DFT results

rock-salt SnSb, biaxially strained by +3% in the (001) plane, cell otherwise fixed | DFT-r2SCAN | mean density of states in a window of roughly ±0.2 eV centred on EF 0.451 states/eV per atom | avg. Fermi velocity vF 13.05 10⁵ m/s | elastic strain energy 22.91 meV atom⁻¹ | avg. in-plane stress (+ = tension) 3.860 GPa
ZrHfC2 (P4/mmm), on the lattice of ZrTiC2 | DFT-PBE | mean density of states in a window of roughly ±0.2 eV centred on EF 0.138 states/eV per atom | modulus of rigidity (Hill average) 207.5 GPa | modulus of elasticity (Hill average) 512.5 GPa | second-order elastic constant C11 580.7 GPa | second-order elastic constant C12 235.5 GPa | second-order elastic constant C13 142.1 GPa
MgMnSb2 (P4/nmm) | DFT-PBEsol | mean density of states in a window of roughly ±0.2 eV centred on EF 0.541 states/eV per atom | largest local magnetic moment (spin contribution) 3.136 Bohr magnetons
LiCrRu2 (Fm-3m), +1% isotropic strain within the (001) plane | DFT-r2SCAN | mean density of states in a window of roughly ±0.2 eV centred on EF 0.769 states/eV per atom | avg. Fermi velocity vF 3.689 10⁵ m/s | elastic strain energy 1.997 meV atom⁻¹ | avg. in-plane stress (+ = tension) 3.091 GPa
CeB6 (Pm-3m), [111] axis strained uniaxially by +1% | DFT (LDA) (remark: doubtful) | mean density of states in a window of roughly ±0.2 eV centred on EF 0.771 states/eV per atom | spin polarisation near the Fermi level 61.66 %
PbSi2CGe2 (P3m1) | AM05 | mean density of states in a window of roughly ±0.2 eV centred on EF 0.283 states/eV per atom
B2 PtTi | RPBE | mean density of states in a window of roughly ±0.2 eV centred on EF 1.416 states/eV per atom | avg. Fermi velocity vF 3.878 10⁵ m/s
GaBPSb (R3m) | rev-vdW-DF2 | mean density of states in a window of roughly ±0.2 eV centred on EF 0.352 states/eV per atom | avg. Fermi velocity vF 8.962 10⁵ m/s
Ti5C3Si2 (C2/m), at 3 GPa | DFT (LDA) | mean density of states in a window of roughly ±0.2 eV centred on EF 0.287 states/eV per atom
Ag3In3Sb2 (Pmm2), pressure: 4 GPa | LAK | mean density of states in a window of roughly ±0.2 eV centred on EF 0.402 states/eV per atom
CrC (P-6m2), same cell size and shape as WC | DFT-PBE | mean density of states in a window of roughly ±0.2 eV centred on EF 0.454 states/eV per atom | avg. Fermi velocity vF 2.730 10⁵ m/s | largest local magnetic moment (spin contribution) 0.000 Bohr magnetons
Ti2NbN3 (I4/mmm), +0.75% isotropic strain within the (001) plane | DFT-PBEsol | mean density of states in a window of roughly ±0.2 eV centred on EF 0.429 states/eV per atom | elastic strain energy 2.414 meV atom⁻¹ | avg. in-plane stress (+ = tension) 5.346 GPa
WMoN2 (P-3m1), +2.25% shear, axes [1-100] and [0001] | PBEsol+SOC | mean density of states in a window of roughly ±0.2 eV centred on EF 0.439 states/eV per atom | avg. Fermi velocity vF 7.188 10⁵ m/s
Sr2TiFeO6 (P4/mmm) | DFT-PBE | mean density of states in a window of roughly ±0.2 eV centred on EF 0.187 states/eV per atom | spin polarisation near the Fermi level -54.86 % | largest local magnetic moment (spin contribution) 2.714 Bohr magnetons
Ni3Al5 (P4/mmm), -1% isotropic strain within the (001) plane | DFT (LDA) (remark: doubtful: the k-mesh, or the interpolation on it, may be too coarse) | mean density of states in a window of roughly ±0.2 eV centred on EF 0.290 states/eV per atom
NbWO4 (Cmmm), [001] axis strained uniaxially by +2.25% | DFT (LDA) | mean density of states in a window of roughly ±0.2 eV centred on EF 0.516 states/eV per atom